Crystal; Space group; Theory; CIELAB lightness L*; CIELAB red-green coordinate a*; b* (CIELAB color); CIELAB chroma
monoclinic Nb3CSe3; P21/m, No. 11; DFT (r2SCAN); 74; -1; 11; 11
trigonal SrMgCu2Ga2; P-3m1, No. 164; DFT (r2SCAN); 77; 10; -4; 11
orthorhombic HfSn2; Fddd, No. 70; DFT (r2SCAN); 79; 0.00; 0.00; 0.00
TiAgB; R3m; DFT (r2SCAN); 78; -2; 15; 15